The reaction O-H* + Hf(OtBu)4 → O-Hf(OtBu)3* + tBuOH (Hf(OtBu)4 = tetrakis(tert-butoxo)hafnium) at a full inhibitor layer of (dimethylamino)trimethylsilane (bound by SiMe3(NMe2) + H* → SiC3H9* + C2H7N; 2.8 per nm²) on amorphous SiO2 with 4.1 OH per nm² (1.45 nm² cell) was studied in ωB97M-V//r²SCAN+rVV10 (remark: not checked against measurements; from a constrained structure, not a true saddle; one patch of a glass that a learned potential made; the slab has a lower form), where its ΔETS (vs. separated reactants) equals 0.84 eV and its activation energy Ea referenced to the adsorbed state equals 1.78 eV.